Computed values

tantalum(V) oxide (Ta₂O₅) (Cmmm, no. 65), (010) facet, 19.5 Å film
functional: DFT (PBE)
remark: doubtful: it includes the strain energy of another functional's geometry
surface energy: 0.60 J/m2

MoGeSi(110) surface (I4mm, no. 107), 11.5 Å film
functional: DFT (PBE)
remark: doubtful: it includes the strain energy of another functional's geometry
surface energy: 1.91 J/m2

KCrS2 (R-3m), (11-20) surface, 3.6 Å film
functional: DFT (PBEsol)
surface energy: 0.40 J/m2

table salt (NaCl), (001) facet, 8.4 Å film
functional: SCAN
remark: doubtful: it includes the strain energy of another functional's geometry
surface energy: 0.21 J/m2
observed: surface energy = 0.3 J/m² ((001) face, extrapolated to 0 K, cleavage or contact angle)

In₂GaP₂As(010) surface (Imm2, no. 44), 6.1 Å film
functional: DFT (r2SCAN)
surface energy: 0.80 J/m2

Nb₃Au₂(001) surface (I4/mmm, no. 139), 7.6 Å film
functional: DFT (PBEsol)
surface energy: 1.82 J/m2

MnP-type palladium monosilicide(100) surface (Pnma, no. 62), 11.1 Å film
functional: DFT (PBEsol)
surface energy: 1.81 J/m2

Sc₂GaN₃(010) surface (Immm, no. 71), 4.5 Å film
functional: DFT (r2SCAN)
remark: doubtful: it includes the strain energy of another functional's geometry
surface energy: 1.00 J/m2

Zr₂TiN₃(110) surface (I4/mmm, no. 139), 4.5 Å film
functional: DFT (r2SCAN)
remark: doubtful: it includes the strain energy of another functional's geometry
surface energy: 1.54 J/m2

Na3ScCl6 (P21/c), (010) surface, 7.2 Å film
functional: DFT (PBE)
surface energy: 0.21 J/m2

TaNbN₂(112̄0) surface (P6̄m2, no. 187), 5.9 Å film
functional: DFT (PBEsol)
surface energy: 2.87 J/m2

ScCu₃In₂O₆(010) surface (C2/m, no. 12), 4.9 Å film
functional: r2SCAN+D3(BJ)-ATM
surface energy: 1.25 J/m2

Si₂CGe(100) surface (Pmn2₁, no. 31), 6.7 Å film
functional: SevenNet-0 (machine-learned potential)
surface energy: 0.92 J/m2

δ′-dititanium nitride(001) surface (I4₁/amd, no. 141), 8.8 Å film
functional: PET-OMat-S (machine-learned potential)
surface energy: 1.85 J/m2

Au3In (Pmmn), (100) surface, 7.1 Å film
functional: PBE+D3(BJ)
remark: doubtful: it includes the strain energy of another functional's geometry
surface energy: 1.35 J/m2

ZrWC(112̄0) surface (P3m1, no. 156), 7.8 Å film
functional: DFT (LDA)
remark: doubtful: it includes the strain energy of another functional's geometry
surface energy: 3.00 J/m2